Calculated properties

1. LiCl3 in C2/m, monoclinic, start: r²SCAN: GW (G₀W₀@r2SCAN) computed band gap Eg 4.55 eV